| Crystal | Space group | Theory | Result |
|---|---|---|---|
| tetragonal Al₇Ba₂Si | P4̄m2 | r²SCAN | unscreened plasma energy of free electrons 4.28 eV; least unscreened plasma energy over polarisations 1.37 eV; lowest plasmon 12.12 eV; sunlight absorbed by an opaque piece 39 %; daylight through a 10 nm film 14 %; width of hyperbolic range 0.03 eV |
| tetragonal Ga₆Ce | P4/nbm | r²SCAN | unscreened plasma energy of free electrons 3.46 eV; least unscreened plasma energy over polarisations 2.09 eV; lowest plasmon 13.95 eV; sunlight absorbed by an opaque piece 38 %; daylight through a 10 nm film 13 %; width of hyperbolic range 0.00 eV |
| monoclinic ordered ZnGa₁.₅Al₃.₅ | P2/m | r²SCAN | unscreened plasma energy of free electrons 8.36 eV; least unscreened plasma energy over polarisations 7.81 eV; lowest plasmon 14.72 eV; plasmonic quality −ε1/ε2 at 633 nm 2.0; sunlight absorbed by an opaque piece 10 %; daylight through a 10 nm film 8 % |
| tetragonal ordered YTe₀.₈Se₀.₂ | I4/mmm | r²SCAN+rVV10 | unscreened plasma energy of free electrons 3.84 eV; least unscreened plasma energy over polarisations 1.17 eV; lowest plasmon 15.90 eV; plasmonic quality −ε1/ε2 at 633 nm 0.26; sunlight absorbed by an opaque piece 50 %; daylight through a 10 nm film 64 % |
| monoclinic PdIrSb₄ | P2₁/c | r²SCAN | unscreened plasma energy of free electrons 3.05 eV; least unscreened plasma energy over polarisations 2.79 eV; lowest plasmon 17.28 eV; sunlight absorbed by an opaque piece 46 %; daylight through a 10 nm film 16 %; width of hyperbolic range 0.00 eV |
| monoclinic Pd₃S₂ | C2/c | r²SCAN | unscreened plasma energy of free electrons 2.42 eV; least unscreened plasma energy over polarisations 1.98 eV; lowest plasmon 19.52 eV; plasmonic quality −ε1/ε2 at 633 nm 0.26; sunlight absorbed by an opaque piece 45 %; daylight through a 10 nm film 35 % |
| YSc2HfAs4 | P2/m | r²SCAN | unscreened plasma energy of free electrons 4.01 eV; lowest plasmon 17.54 eV; sunlight absorbed by an opaque piece 59 %; daylight through a 10 nm film 35 %; width of hyperbolic range 0.00 eV; mean interband ε2 from 800 to 2500 nm 6.2 |
| Y2AgGa8 | P4/mmm | r²SCAN | unscreened plasma energy of free electrons 5.36 eV; least unscreened plasma energy over polarisations 4.30 eV; lowest plasmon 13.91 eV; plasmonic quality −ε1/ε2 at 633 nm 0.40; sunlight absorbed by an opaque piece 27 %; daylight through a 10 nm film 14 % |
| monoclinic Pt₃Te₂ | C2/c | r²SCAN | unscreened plasma energy of free electrons 3.57 eV; least unscreened plasma energy over polarisations 3.14 eV; lowest plasmon 15.27 eV; plasmonic quality −ε1/ε2 at 633 nm 0.10; sunlight absorbed by an opaque piece 41 %; daylight through a 10 nm film 22 % |
| cubic Sn₁₂Pt₄La | Im3̄ | r²SCAN | unscreened plasma energy of free electrons 3.36 eV; lowest plasmon 14.29 eV; sunlight absorbed by an opaque piece 37 %; daylight through a 10 nm film 16 %; mean interband ε2 from 800 to 2500 nm 49 |
| monoclinic Y₆C₂OS₃ | C2/m | r²SCAN | unscreened plasma energy of free electrons 4.13 eV; least unscreened plasma energy over polarisations 3.87 eV; lowest plasmon 13.65 eV; sunlight absorbed by an opaque piece 60 %; daylight through a 10 nm film 63 %; width of hyperbolic range 0.00 eV |
| cubic ordered LaSe₀.₂₅S₀.₇₅ | Pm3̄m | r²SCAN+rVV10 | unscreened plasma energy of free electrons 5.70 eV; lowest plasmon 11.75 eV; plasmonic quality −ε1/ε2 at 633 nm 1.4; sunlight absorbed by an opaque piece 38 %; daylight through a 10 nm film 76 %; mean interband ε2 from 800 to 2500 nm 3.6 |
| hexagonal AlSc₄GeN₂ | P6̄m2 | r²SCAN | unscreened plasma energy of free electrons 3.91 eV; least unscreened plasma energy over polarisations 1.30 eV; lowest plasmon 13.67 eV; sunlight absorbed by an opaque piece 46 %; daylight through a 10 nm film 36 %; width of hyperbolic range 0.00 eV |
| rhombohedral ZnCuIr₂Sc₄ | R3̄m | r²SCAN | unscreened plasma energy of free electrons 4.92 eV; lowest plasmon 13.74 eV; plasmonic quality −ε1/ε2 at 633 nm 0.04; sunlight absorbed by an opaque piece 45 %; daylight through a 10 nm film 44 %; width of hyperbolic range 0.00 eV |
| orthorhombic IrErSi | Pnma | r²SCAN | unscreened plasma energy of free electrons 2.67 eV; least unscreened plasma energy over polarisations 2.18 eV; lowest plasmon 18.64 eV; sunlight absorbed by an opaque piece 54 %; daylight through a 10 nm film 32 %; width of hyperbolic range 0.00 eV |
| YNiRh2Ga4 | R-3m | r²SCAN | unscreened plasma energy of free electrons 4.57 eV; least unscreened plasma energy over polarisations 2.75 eV; lowest plasmon 17.07 eV; plasmonic quality −ε1/ε2 at 633 nm 0.26; sunlight absorbed by an opaque piece 40 %; daylight through a 10 nm film 33 % |